Computed values

compound  space group  system  theory  remark  result
wurtzite zinc oxide  -  point defect Fe_Zn, charge +1, spin 5/2, about C3v symmetry, nucleus: O with 4 Zn at 1.96 to 1.98 Å, 4.95 Å from the atom with the most spin, mean of 9 alike  r²SCAN on HSE06 geometries  in a test radical the isotropic part was over 25% off the all-electron value  a_iso(¹⁷O) -0.42 MHz; electron–nuclear dipolar coupling constant T for ¹⁷O (A∥ = A_iso + 2T) -0.21 MHz
gas-phase reaction WF5(NEt2) → WF5 + NEt2  -  -  a collision-limit estimate on ωB97M(2)//PBE0-D3(BJ)  not checked against measurements  upper-bound log10 k(p→∞) at 200 °C, with k in s⁻¹ -14.1; upper-bound log10 k(p→∞) at 300 °C, with k in s⁻¹ -8.0; upper-bound log10 k(p→∞) at 400 °C, with k in s⁻¹ -3.8
Si₂Cl₆ on the bare (110) surface of rutile TiO₂  -  molecular adsorbate, areal density 0.87 nm⁻²  RPBE-D3//r²SCAN+rVV10  not checked against measurements; depends on the slab's thickness; at best metastable, as a reacted form is lower in r2SCAN+rVV10  ΔE_ads (negative means binding) -0.66 eV
BN (boron nitride)  F4̄3m, cubic  point defect Coᵢ  DD-RSH-CAM  a lower state may be missing; this method missed its lab check  lowest stable charge state -1 e